Simulation summary

compound & space group & case & theory & remark & magnetic moment per atom [μ_B/atom] \\
\hline
rhombohedral Co3 Fe2(0001) slab & R-3m & 10.1 Å film & PBEsol & not the ground state & 1.91 \\
hcp Ni(11-20) slab & - & 7.3 Å film & WC & - & 0.70 \\
tetragonal Fe1 Ni1 Pd2 & P4/mmm & - & TM & - & 1.15 \\
Ir5CoAl4 & P4/mmm & (110) surface, 8.4 Å film & PBEsol & - & 0.26 \\
trigonal Ni2 Pt7(11-20) slab & P-31m & 9.4 Å film & HSE06 & - & 0.57 \\
tetragonal B2 Co1 Fe2(1 0 1) slab & P4/mbm & 6.3 Å film & HSE06 & - & 1.40 \\
ErPtSb & F-43m & - & PBEsol+U & - & 1.00 \\
B2 Gd1 & - & (11-20)-oriented film, about 8 Å thick & HISS & - & 2.41 \\
MnFe7 & I4/mmm & (100) surface, 3.9 Å film & HISS & - & 3.13 \\
cubic Au1 Sn1 Tm1(1 1 0) slab & F-43m & 4.7 Å film & LDA+U & - & 0.35 \\
FeCoNi4 & Pmm2 & (110) surface, 6.0 Å film & r²SCAN+rVV10 & - & 1.32 \\
FeIr2Pd & R-3m & (11-20) surface, 6.7 Å film & vdW-DF & - & 0.69 \\
orthorhombic Al6 Co4 Ni1 Rh1 & Imm2 & - & v2-sregTM & - & 0.14 \\
MnAu3 & I4/mmm & - & LDA & - & 1.05 \\
monoclinic Cs2 K2 O4 Os1(0 1 0) slab & C2/m & 6.4 Å film & r2SCAN & - & 0.22 \\
orthorhombic Ba2 O5 Ru1 Sr1 & Immm & - & r2SCAN & - & 0.12 \\
Y2FeGa6 & - & (111) film, about 15 Å thick (on the ordered crystal's own axes), with In for the outermost Ga & LDA & - & 0.22 \\
orthorhombic Co1 Cu2 Pb1 Se4 & Fmm2 & - & r2SCAN & - & 0.30 \\
Ru2CoNi & Pmmm & - & PBEsol & - & 0.32 \\
L12 Mn3Sb & Pm-3m & (111) surface, 8.7 Å film & r²SCAN+rVV10 & - & 2.98 \\
cubic Co1 Cu3 Mo4 Nb4 Ti4 & P-43m & - & HSE06 & - & 0.11 \\
hexagonal Hg2 U1(11-20) slab & P6/mmm & 12.7 Å film & LDA & - & 1.01 \\
MnFe5Ni4 & P4mm & (110) surface, 5.2 Å film & HSE06 & - & 2.27 \\
tetragonal Ga1 Ni4 Pt4(1 1 0) slab & I4/mmm & 11.1 Å film & r2SCAN & - & 0.45 \\